DFT results

crystal	case	theory	remark	result
amorphous In-Ga-Zn-O (In:Ga:Zn = 2:1:3)	In atom (with a share of the trapped electrons; neighbours O at 2.12, 2.23, 2.29 and 2.51 Å; H at 2.33 Å; nearest metal In at 2.98 Å; 2.1 Å from the defect) at an O vacancy holding one H (charge -1; as H on metal; the missing O was bonded to 2 In and 1 Zn; nearest metals Zn at 1.8 Å, In at 2.1 Å, In at 2.3 Å, In at 3.3 Å and In at 3.4 Å)	LAK ΔSCF on r²SCAN geometries	not checked against measurements; a learned potential made the glass; metals trap two of the electrons, and in HSE06 such forms are almost never as stable as charge +1; includes a lasting rearrangement of the glass; without the cell's charged background, about 0.2 eV higher per unit of positive charge	ΔBE(In 3d) relative to the In mean in the defect-free film -0.14 eV
amorphous In2O3	In atom (with a share of the trapped electrons; neighbours O at 2.12, 2.19, 2.21 and 2.30 Å; nearest metal In at 2.99 Å; 3.92 Å from the defect) at interstitial H (charge -1; as a hydroxyl; nearest metals In at 2.6 Å, In at 2.7 Å, In at 2.7 Å, In at 3.2 Å and In at 3.2 Å)	r²SCAN ΔSCF	not checked against measurements; a learned potential made the glass; it may ionize in a larger cell; metals trap two of the electrons, and in HSE06 such forms are almost never as stable as charge +1; includes a lasting rearrangement of the glass; without the cell's charged background, about 0.2 eV higher per unit of positive charge	ΔBE(In 3d) relative to the In mean in the defect-free film -0.54 eV
amorphous In-Ga-Zn oxide (In:Ga:Zn = 3:1:2)	In atom (with a share of the trapped electrons; neighbours O at 2.03, 2.17 and 2.17 Å; nearest metal In at 2.67 Å; 4.28 Å from the defect) at interstitial H (charge -1; as a hydroxyl; nearest metals Zn at 2.5 Å, Ga at 2.6 Å, Zn at 2.6 Å, Zn at 2.6 Å and In at 2.7 Å)	LAK ΔSCF on r²SCAN geometries	not checked against measurements; a learned potential made the glass; it may ionize in a larger cell; metals trap two of the electrons, and in HSE06 such forms are almost never as stable as charge +1; includes a lasting rearrangement of the glass; without the cell's charged background, about 0.2 eV higher per unit of positive charge	ΔBE(In 3d) relative to the In mean in the defect-free film -0.36 eV
non-crystalline InGaZnO4 formed by cooling at 270 kelvin per picosecond	In atom (with a share of the trapped electrons; neighbours O at 2.09, 2.16, 2.18 and 2.19 Å; nearest metal Ga at 2.88 Å; 1.9 Å from the defect) at an O vacancy (charge 0; the missing O was bonded to 2 In, 1 Ga and 1 Zn; nearest metals Ga at 1.6 Å, In at 1.9 Å, Zn at 2.0 Å, In at 2.3 Å and In at 3.6 Å)	LAK ΔSCF on r²SCAN geometries	not checked against measurements; a learned potential made the glass	ΔBE(In 3d) relative to the In mean in the defect-free film -0.18 eV
amorphous In-Ga-Zn-O (In:Ga:Zn = 5:1:6)	In atom (neighbours O at 2.02, 2.05, 2.13 and 2.13 Å; nearest metal Zn at 3.04 Å; 2.29 Å from the defect) at an O vacancy (charge +2; the missing O was bonded to 1 In, 1 Ga and 2 Zn; nearest metals Zn at 2.0 Å, Ga at 2.1 Å, In at 2.3 Å, Zn at 2.8 Å and Zn at 3.0 Å)	HSE06 ΔSCF on r²SCAN geometries	not checked against measurements; a learned potential made the glass; without the cell's charged background, about 0.2 eV higher per unit of positive charge	ΔBE(In 3d) relative to the In mean in the defect-free film 0.58 eV
amorphous In-Ga-Zn-O (In:Ga:Zn = 2:1:2)	In atom (with a share of the trapped electrons; neighbours O at 2.08, 2.12, 2.25 and 2.31 Å; nearest metal In at 2.93 Å; 2.76 Å from the defect) at interstitial H (charge -1; as a hydroxyl; nearest metals Zn at 2.4 Å, Ga at 2.5 Å, Ga at 2.6 Å, In at 2.8 Å and Ga at 2.8 Å)	LAK ΔSCF on r²SCAN geometries	not checked against measurements; a learned potential made the glass; the structure isn't a minimum in HSE06; it may ionize in a larger cell; metals trap two of the electrons, and in HSE06 such forms are almost never as stable as charge +1; includes a lasting rearrangement of the glass; without the cell's charged background, about 0.2 eV higher per unit of positive charge	ΔBE(In 3d) relative to the In mean in the defect-free film -0.41 eV
amorphous In-Ga-Zn-O (In:Ga:Zn = 10:1:1)	In atom (neighbours O at 2.00, 2.06, 2.11 and 2.23 Å; nearest metal In at 3.28 Å; 2.29 Å from the defect) at an O vacancy (charge +2; the missing O was bonded to 4 In; nearest metals In at 2.1 Å, In at 2.3 Å, In at 2.7 Å, In at 2.9 Å and In at 3.2 Å)	r²SCAN ΔSCF	not checked against measurements; a learned potential made the glass; without the cell's charged background, about 0.2 eV higher per unit of positive charge	ΔBE(In 3d) relative to the In mean in the defect-free film 0.59 eV
zinc-blende indium(III) phosphide	indium vacancy neighboring oxygen replacing phosphorus (VIn–OP), charge -2, atom: In with 1 O at 2.17 Å and 3 P at 2.58 Å, 2.2 Å from the defect	HSE06 ΔSCF on r²SCAN geometries	such values missed their lab check, which had only other elements; one k-point can split like atoms by about 0.3 eV	ΔBE(In 3d) vs. defect-free bulk -0.12 eV
amorphous In-Ga-Zn-O (In:Ga:Zn = 3:2:1)	In atom (neighbours O at 2.16, 2.21, 2.23, 2.24 and 2.37 Å; H at 1.87 Å; nearest metal Ga at 3.12 Å; 1.87 Å from the defect) at interstitial H (charge -1; as H on metal; nearest metals In at 1.9 Å, In at 2.0 Å, Ga at 2.8 Å, Ga at 3.0 Å and In at 3.5 Å)	r²SCAN ΔSCF	not checked against measurements; a learned potential made the glass; the structure isn't a minimum in HSE06; usually not the lowest form at this charge; without the cell's charged background, about 0.2 eV higher per unit of positive charge	ΔBE(In 3d) relative to the In mean in the defect-free film 0.05 eV
amorphous In-Ga-Zn-O (In:Ga:Zn = 5:1:3)	In atom (neighbours O at 2.04, 2.06, 2.13, 2.15 and 2.27 Å; nearest metal In at 3.17 Å; 2.32 Å from the defect) at interstitial H (charge +1; as a hydroxyl; nearest metals In at 2.3 Å, In at 2.5 Å, In at 2.6 Å, Ga at 2.6 Å and In at 3.2 Å)	HSE06 ΔSCF on r²SCAN geometries	not checked against measurements; a learned potential made the glass; without the cell's charged background, about 0.2 eV higher per unit of positive charge	ΔBE(In 3d) relative to the In mean in the defect-free film 0.36 eV
amorphous In-Ga-Zn-O (In:Ga:Zn = 2:1:1)	In atom (with a share of the trapped electrons; neighbours O at 2.10, 2.17, 2.24 and 2.35 Å; nearest metal In at 2.91 Å; 3.29 Å from the defect) at interstitial H (charge -1; as a hydroxyl; nearest metals Zn at 2.4 Å, Ga at 2.9 Å, In at 2.9 Å, In at 2.9 Å and In at 3.0 Å)	HSE06 ΔSCF on r²SCAN geometries	not checked against measurements; a learned potential made the glass; it may ionize in a larger cell; metals trap two of the electrons, and in HSE06 such forms are almost never as stable as charge +1; without the cell's charged background, about 0.2 eV higher per unit of positive charge	ΔBE(In 3d) relative to the In mean in the defect-free film -0.66 eV
amorphous In-Ga-Zn-O (In:Ga:Zn = 1:2:1)	In atom (neighbours O at 2.11, 2.11, 2.13 and 2.17 Å; H at 1.88 Å; nearest metal Ga at 3.06 Å; 1.88 Å from the defect) at an O vacancy holding one H (charge +1; as H on metal; the missing O was bonded to 2 In and 1 Ga; nearest metals In at 2.0 Å, In at 2.1 Å, Ga at 3.0 Å, In at 3.3 Å and Zn at 3.3 Å)	HSE06 ΔSCF on r²SCAN geometries	not checked against measurements; a learned potential made the glass; without the cell's charged background, about 0.2 eV higher per unit of positive charge	ΔBE(In 3d) relative to the In mean in the defect-free film 0.12 eV
amorphous In-Ga-Zn-O (In:Ga:Zn = 3:1:1)	In atom (with a share of the trapped electrons; neighbours O at 2.04, 2.06, 2.17 and 2.36 Å; nearest metal Ga at 2.66 Å; 1.77 Å from the defect) at an O vacancy (charge 0; the missing O was bonded to 3 In and 1 Ga; nearest metals Ga at 1.6 Å, In at 1.8 Å, In at 2.4 Å, In at 2.7 Å and In at 3.4 Å)	HSE06 ΔSCF on r²SCAN geometries	not checked against measurements; a learned potential made the glass	ΔBE(In 3d) relative to the In mean in the defect-free film -0.20 eV
amorphous In-Ga-Zn-O (In:Ga:Zn = 4:1:1)	In atom (with a share of the trapped electrons; neighbours O at 2.07, 2.10, 2.30 and 2.43 Å; nearest metal Ga at 2.80 Å; 1.67 Å from the defect) at an O vacancy (charge 0; the missing O was bonded to 1 In, 1 Ga and 2 Zn; nearest metals Ga at 1.6 Å, In at 1.7 Å, Zn at 2.4 Å, Zn at 2.5 Å and Zn at 3.5 Å)	HSE06 ΔSCF on r²SCAN geometries	not checked against measurements; a learned potential made the glass	ΔBE(In 3d) relative to the In mean in the defect-free film -0.31 eV
a-HfO2 on a-In3GaZn2O8	In atom (bonded to 5 O at 2.08 to 2.20 Å; 2.2 Å from the defect's centre; 2.4 Å into the amorphous In3GaZn2O8 from the interface) at an O vacancy (charge 0; 1.6 Å into the amorphous In3GaZn2O8 from the interface) in a stack	r²SCAN ΔSCF on HSE06 geometries	atoms' shifts narrowly missed their lab check; one small model of the interface	ΔEB(In 3d) referenced to the average line position inside the a-In3GaZn2O8 layer without the defect -0.33 eV
amorphous In-Zn mixed oxide with a molar In-to-Zn ratio of 1:1	In atom (neighbours O at 2.02, 2.12, 2.13, 2.17 and 2.23 Å; nearest metal In at 3.22 Å; 2.8 Å from the defect) at interstitial H (charge +1; as a hydroxyl; nearest metals In at 2.6 Å, In at 2.6 Å, In at 2.7 Å, In at 2.8 Å and In at 2.8 Å)	LAK ΔSCF on r²SCAN geometries	not checked against measurements; a learned potential made the glass; includes a lasting rearrangement of the glass; without the cell's charged background, about 0.2 eV higher per unit of positive charge	ΔBE(In 3d) relative to the In mean in the defect-free film 0.25 eV
amorphous In-Ga mixed oxide with a molar In-to-Ga ratio of 2:1	In atom (neighbours O at 2.06, 2.08, 2.15, 2.20, 2.25 and 2.57 Å; nearest metal In at 3.13 Å), defect-free quenched configuration #1	r²SCAN ΔSCF	not checked against measurements; a learned potential made the glass	ΔBE(In 3d) relative to the In mean in the defect-free film -0.05 eV
amorphous In-Zn oxide (In:Zn = 1:3)	In atom (neighbours O at 2.14, 2.18, 2.19, 2.21, 2.24 and 2.62 Å; nearest metal Zn at 3.14 Å), defect-free, quenched sample 2	HSE06 ΔSCF on r²SCAN geometries	not checked against measurements; a learned potential made the glass	ΔBE(In 3d) relative to the In mean in the defect-free film 0.15 eV
a-Al2O3 on a-InGaZnO4	In atom (bonded to 6 O at 2.06 to 2.33 Å; 3.5 Å from the defect's centre; 4.3 Å into the amorphous InGaZnO4 from the interface) at a Ga vacancy with added 2 H (charge +1; 2.0 Å into the amorphous InGaZnO4 from the interface) in a stack	HSE06 ΔSCF	atoms' shifts narrowly missed their lab check; one small model of the interface; includes a wider rearrangement of the stack; a lower structure may be missing	ΔEB(In 3d) relative to the same atom in the defect-free system -0.29 eV
amorphous In-Ga-Zn-O (In:Ga:Zn = 1:4:1)	In atom (with a share of the trapped electrons; neighbours O at 2.11, 2.22, 2.22, 2.37 and 2.39 Å; nearest metal Ga at 2.77 Å; 1.86 Å from the defect) at an O vacancy holding one H (charge -1; as H on metal; the missing O was bonded to 1 In and 2 Ga; nearest metals Ga at 1.4 Å, In at 1.9 Å, Ga at 2.1 Å, In at 3.4 Å and Ga at 3.5 Å)	HSE06 ΔSCF on r²SCAN geometries	not checked against measurements; a learned potential made the glass; metals trap two of the electrons, and in HSE06 such forms are almost never as stable as charge +1; without the cell's charged background, about 0.2 eV higher per unit of positive charge	ΔBE(In 3d) relative to the In mean in the defect-free film -0.86 eV
amorphous In-Ga mixed oxide with a molar In-to-Ga ratio of 1:1	In atom (neighbours O at 2.13, 2.22, 2.30, 2.36, 2.36 and 2.54 Å; H at 1.95 Å; nearest metal Ga at 3.19 Å; 1.95 Å from the defect) at an O vacancy holding two H (charge 0; as two H on metals; the missing O was bonded to 1 In and 2 Ga; nearest metals Ga at 1.9 Å, Ga at 2.0 Å, In at 2.2 Å, In at 3.2 Å and Ga at 3.2 Å)	r²SCAN ΔSCF	not checked against measurements; a learned potential made the glass	ΔBE(In 3d) relative to the In mean in the defect-free film 0.25 eV